Calculations on a Se vacancy (charge -1; spin moment 1 μB; 1.6 Å into the monolayer WSe2 from the interface; nearest its centre are W at 2.4 Å, W at 2.4 Å and W at 2.6 Å) in a stack of a-HfO2 on monolayer WSe2 with PBEsol on HSE06+D3(BJ) geometries (remark: atoms' shifts narrowly missed their lab check; one small model of the interface) yield a defect-induced ΔEB(W 4f) (initial state, averaged over 2 atoms 2.4 Å from the defect center) of -0.43 eV, a change in initial-state W 4f binding energy caused by the defect at one atom 2.6 Å from its centre of -0.61 eV, a change in initial-state O 1s binding energy caused by the defect at one atom 3.0 Å from its centre of -0.09 eV, a change in initial-state Se 3d binding energy caused by the defect at one atom 3.1 Å from its centre of -0.34 eV, a defect-induced ΔEB(Se 3d) (initial state, averaged over 4 atoms 3.2 Å from the defect center) of -0.31 eV and a change in initial-state Se 3d binding energy caused by the defect at one atom 3.3 Å from its centre of -0.32 eV.
Calculations on the aqueous oxidation of the Si-Si bond of Si(SiH3)(OH)2-SiH3 (a cluster model of silicon) by Cl2 (3 further explicit waters, etchant at 1 mol/L, one-step oxidation) with PBE0-D3(BJ)/SMD//B3LYP-D4 (remark: this method missed its lab check; the change with temperature is unreliable) yield a log10 of the reaction rate per bond in 1/s from the Eyring equation at 80 °C with 1 M etchant of 4.2.